Simulation summary

| formula | space group | method | result |
|---|---|---|---|
| In2Ga3Al3N8 | P3m1, trigonal | PET-OMat-S (machine-learned potential) | C44 78.98 GPa; ν_VRH 0.256; hardness (Vickers, empirical estimate) 13.99 GPa; longitudinal wave speed c_L in a polycrystal 7.295 km/s; polycrystalline transverse sound velocity 4.176 km/s; Θ_D (elastic) 597.7 K |
| TaNb2W4Ti | R-3m, rhombohedral | MACE-MPA-0 (machine-learned potential) | C44 103.1 GPa; ν_VRH 0.354; longitudinal wave speed c_L in a polycrystal 4.995 km/s; polycrystalline transverse sound velocity 2.372 km/s; Θ_D (elastic) 309.8 K |
| In3Al2N2As3 | R3m | MACE-MPA-0 (machine-learned potential) | C44 24.79 GPa; ν_VRH 0.338; hardness (Vickers, empirical estimate) 4.159 GPa; longitudinal wave speed c_L in a polycrystal 4.706 km/s; polycrystalline transverse sound velocity 2.329 km/s; Θ_D (elastic) 280.8 K |
| Ca2Cu3Zn | R-3m, rhombohedral | SevenNet-0 (machine-learned potential) | C44 10.91 GPa; ν_VRH 0.407; longitudinal wave speed c_L in a polycrystal 3.849 km/s; polycrystalline transverse sound velocity 1.523 km/s; Θ_D (elastic) 195.0 K |
| Mn5Ge3 | I4/mcm, tetragonal | SevenNet-l3i5 (machine-learned potential) | C44 29.88 GPa; ν_VRH 0.227; longitudinal wave speed c_L in a polycrystal 3.770 km/s; polycrystalline transverse sound velocity 2.242 km/s; Θ_D (elastic) 312.5 K |
| Hf3TiS2Se6 | P3m1, trigonal | MACE-MPA-0+D3(BJ) (machine-learned potential) | C44 10.33 GPa; ν_VRH 0.204 |
| TaAg3Al2 | P63/mmc, hexagonal | PET-OMAD-S (machine-learned potential) | C44 27.52 GPa; ν_VRH 0.359; longitudinal wave speed c_L in a polycrystal 4.329 km/s; polycrystalline transverse sound velocity 2.027 km/s; Θ_D (elastic) 267.5 K |
| MoCo3Si5 | I-4m2, tetragonal | GFN1-xTB (tight binding) | C44 56.61 GPa; ν_VRH 0.355; longitudinal wave speed c_L in a polycrystal 6.552 km/s; polycrystalline transverse sound velocity 3.107 km/s; Θ_D (elastic) 427.7 K |
| HgMg3S3Te | P3m1, trigonal | MACE-MPA-0 (machine-learned potential) | C44 13.04 GPa; ν_VRH 0.352; longitudinal wave speed c_L in a polycrystal 4.175 km/s; polycrystalline transverse sound velocity 1.993 km/s; Θ_D (elastic) 222.7 K |
| IrCo2 | Fd-3m | BEEF-vdW | C44 93.40 GPa; largest atomic spin magnetic moment 1.868 μ_B; ν_VRH 0.329; longitudinal wave speed c_L in a polycrystal 5.028 km/s; polycrystalline transverse sound velocity 2.537 km/s; Θ_D (elastic) 366.0 K |
| TiFeGa | I4mm, tetragonal | PET-OMat-S (machine-learned potential) | C44 65.85 GPa; ν_VRH 0.345; longitudinal wave speed c_L in a polycrystal 5.171 km/s; polycrystalline transverse sound velocity 2.516 km/s; Θ_D (elastic) 350.4 K |
| beta-RbCuC2 | - | PET-MAD-S 1.6+D3(BJ) (machine-learned potential) | C44 1.59 GPa; ν_VRH 0.283 |
| ZnIn2Se4 | P-42m, tetragonal | PET-OMat-S (machine-learned potential) | C44 26.22 GPa; ν_VRH 0.274; longitudinal wave speed c_L in a polycrystal 3.378 km/s; polycrystalline transverse sound velocity 1.886 km/s; Θ_D (elastic) 205.0 K |
| W2Co3Cu | R-3m | PET-OMat-S (machine-learned potential) | C44 108.5 GPa; ν_VRH 0.287; longitudinal wave speed c_L in a polycrystal 5.354 km/s; polycrystalline transverse sound velocity 2.929 km/s; Θ_D (elastic) 421.4 K |
| Cs2AgGeBr5Cl | I4mm, tetragonal | PET-OMAD-S (machine-learned potential) | C44 11.31 GPa; ν_VRH 0.318; longitudinal wave speed c_L in a polycrystal 3.046 km/s; polycrystalline transverse sound velocity 1.572 km/s; Θ_D (elastic) 168.1 K |
| AgIn2AsSe2 | I-4m2, tetragonal | r²SCAN | C44 21.39 GPa; ν_VRH 0.353; longitudinal wave speed c_L in a polycrystal 3.699 km/s; polycrystalline transverse sound velocity 1.763 km/s; Θ_D (elastic) 193.9 K |
| FeCo2Pd | P3m1, trigonal | EAM (force field) | C44 47.70 GPa; ν_VRH 0.354; longitudinal wave speed c_L in a polycrystal 4.983 km/s; polycrystalline transverse sound velocity 2.367 km/s; Θ_D (elastic) 343.1 K |
| SrCoF6 | R-3m, rhombohedral | PET-OMat-S (machine-learned potential) | C44 19.90 GPa; ν_VRH 0.361; longitudinal wave speed c_L in a polycrystal 4.098 km/s; polycrystalline transverse sound velocity 1.913 km/s; Θ_D (elastic) 274.2 K |
| Ga5PAs2Sb2 | I-4m2, tetragonal | GGA-PBEsol | C44 46.85 GPa; ν_VRH 0.249; hardness (Vickers, empirical estimate) 5.705 GPa; longitudinal wave speed c_L in a polycrystal 4.638 km/s; polycrystalline transverse sound velocity 2.680 km/s; Θ_D (elastic) 305.4 K |
| Mn2HgC | R-3m, rhombohedral | PET-OMat-S (machine-learned potential) | C44 42.63 GPa; ν_VRH 0.281; longitudinal wave speed c_L in a polycrystal 4.053 km/s; polycrystalline transverse sound velocity 2.236 km/s; Θ_D (elastic) 317.5 K |
| HfPdMnGa | F-43m, cubic | GGA-PBEsol | C44 78.59 GPa; ν_VRH 0.331; longitudinal wave speed c_L in a polycrystal 4.844 km/s; polycrystalline transverse sound velocity 2.432 km/s; Θ_D (elastic) 331.9 K |
| Fe4AuGeC2 | P-6m2 | r²SCAN | C44 -14.71 GPa; largest atomic spin magnetic moment 1.877 μ_B |
| SiSn | P-4m2, tetragonal | GFN1-xTB (tight binding) | C44 24.45 GPa; ν_VRH 0.354; hardness (Vickers, empirical estimate) 3.384 GPa; longitudinal wave speed c_L in a polycrystal 4.689 km/s; polycrystalline transverse sound velocity 2.229 km/s; Θ_D (elastic) 248.8 K |
| ScCu2O4 | I41/a, tetragonal | MACE-MPA-0 (machine-learned potential) | C44 52.71 GPa; ν_VRH 0.336; longitudinal wave speed c_L in a polycrystal 6.758 km/s; polycrystalline transverse sound velocity 3.361 km/s; Θ_D (elastic) 518.2 K |
| SrMoPO2 | P4/mmm, tetragonal | PET-OMAD-S (machine-learned potential) | C44 44.51 GPa; ν_VRH 0.284; longitudinal wave speed c_L in a polycrystal 6.816 km/s; polycrystalline transverse sound velocity 3.744 km/s; Θ_D (elastic) 500.0 K |
| Bi3CuSiSe7 | P63 | PET-MAD-S 1.6+D3(BJ) (machine-learned potential) | C44 19.80 GPa; ν_VRH 0.239; longitudinal wave speed c_L in a polycrystal 2.755 km/s; polycrystalline transverse sound velocity 1.613 km/s; Θ_D (elastic) 181.6 K |
| YTiZr6 | P-6m2, hexagonal | MACE-MPA-0 (machine-learned potential) | C44 35.00 GPa; ν_VRH 0.316; longitudinal wave speed c_L in a polycrystal 4.610 km/s; polycrystalline transverse sound velocity 2.392 km/s; Θ_D (elastic) 278.9 K |
| Ti3MoRu2 | P-3m1, trigonal | MACE-MPA-0 (machine-learned potential) | C44 115.7 GPa; ν_VRH 0.322; longitudinal wave speed c_L in a polycrystal 6.189 km/s; polycrystalline transverse sound velocity 3.171 km/s; Θ_D (elastic) 430.4 K |
| Ag7Ga2 | P-3m1 | PET-OMat-S (machine-learned potential) | C44 12.57 GPa; ν_VRH 0.422; longitudinal wave speed c_L in a polycrystal 3.224 km/s; polycrystalline transverse sound velocity 1.187 km/s; Θ_D (elastic) 154.1 K |
| Co3PtCu3 | R3m, rhombohedral | EAM (force field) | C44 46.55 GPa; ν_VRH 0.341; longitudinal wave speed c_L in a polycrystal 4.394 km/s; polycrystalline transverse sound velocity 2.157 km/s; Θ_D (elastic) 315.7 K |
| Tl3MnCl5 | I4/mcm, tetragonal | GGA-PBEsol | C44 11.77 GPa; largest atomic spin magnetic moment 4.200 μ_B; ν_VRH 0.318; longitudinal wave speed c_L in a polycrystal 2.378 km/s; polycrystalline transverse sound velocity 1.228 km/s; Θ_D (elastic) 136.0 K |
| Fe2RuB3 | R32, rhombohedral | PET-OMat-S (machine-learned potential) | C44 180.9 GPa; ν_VRH 0.272; longitudinal wave speed c_L in a polycrystal 8.091 km/s; polycrystalline transverse sound velocity 4.526 km/s; Θ_D (elastic) 725.2 K |